[SCAN] V4Co4SiGe3 [P-43m] (remark: doubtful: it includes the strain energy of another functional's geometry): mixing energy relative to VCoSi and VCoGe in the F-43m structure = -0.168 meV/atom